Crystal & System & Functional & Remark & Result \\
\hline
M-phase (P21/c) Hf$_{0.5}$Zr$_{0.5}$O$_2$ (010) film with 6 layers of metal ions and vacuum on both sides & alternating Hf and Zr planes, 2 O per surface per 27 Å² cell replaced by 2 F each & one-shot HSE06 on r2SCAN+rVV10 orbitals and geometries & not checked against measurements; the k-mesh can miss a band edge & χ (bulk CBM, two-surface average) 4.34 eV \\
antipolar Pbca HfO$_2$ (100) slab in vacuum (6 cation layers) & +1.5% biaxially strained bare slab, indexed to a 10.0 × 5.2 × 5.0 Å cell & r2SCAN+rVV10 & not checked against measurements; it may have no barrier to the lower form; only metastable; the k-mesh can miss a band edge & χ (bulk CBM, two-surface average) 3.18 eV \\
free-standing (001) slab of polar orthorhombic (Pca21) ZrO$_2$ with 8 cation layers & P$_s$ along c, 1 × (OH⁻ on the + face, H⁺ on the − face) adsorbed per cell of area 27 Å² & r2SCAN+rVV10 & not checked against measurements; sensitive to the arrangement of H; the k-mesh can miss a band edge & electron affinity of the P+ face measured from the bulk E$_C$ 2.45 eV; bulk-referenced electron affinity (negative polarization face) 2.32 eV \\
suspended 6-cation-layer-thick TiO$_2$ membrane cut parallel to the (001) plane of anatase (I41/amd) & 2×2 cell, with 1 × (O replaced by 2 Cl) on each face per 57 Å² cell & one-shot HSE06 on r2SCAN+rVV10 orbitals and geometries & not checked against measurements; one-shot gaps come out too wide in this compound; the k-mesh can miss a band edge & electron affinity referenced to the mean vacuum level of the two surfaces 5.11 eV; calculated band gap (counting any surface states) 3.04 eV \\
a free-standing (101) film of 6 cation layers cut from rutile (P42/mnm) SnO2 & with 3 HF taken up on each face per 27 Å² cell & one-shot HSE06 on r2SCAN+rVV10 orbitals and geometries & not checked against measurements; some molecules are loosely bound and turn easily; sensitive to the arrangement of H; a one-shot gap may be too wide; the k-mesh can miss a band edge & electron affinity referenced to the mean vacuum level of the two surfaces 6.49 eV; calculated band gap (counting any surface states) 3.31 eV \\